1. GaF3(01-12) at its fivefold site, vacancy left by removing a top Ga atom (originally bonded to 5 F) and 3 F, 2.01 nm² cell: rev-vdW-DF2//r2SCAN+rVV10 (remark: not checked against measurements) change in energy once the other metal atoms can change sites -0.34 eV